{"compound": "Zr2PdSb3", "space_group": "P-4m2", "method": "PBEsol", "mean density of states in a window of roughly ±0.2 eV centred on E_F [states/eV per atom]": 0.543}